Computed values

formula & case & theory & remark & surface energy per unit area (mean of both faces) [J m-2] & relative energy ΔE referenced to monoclinic P21/c bulk [meV per cation] & magnitude of the vacuum potential step across the slab [eV] \\
\hline
freestanding (100)-oriented monoclinic Hf$_{0.5}$Zr$_{0.5}$O$_2$ (P21/c) thin film with a thickness of 8 cation layers & alternating Hf and Zr planes, bare surfaces & r2SCAN+rVV10 & not checked against measurements & 2.06 & 441.9 & 0.00 \\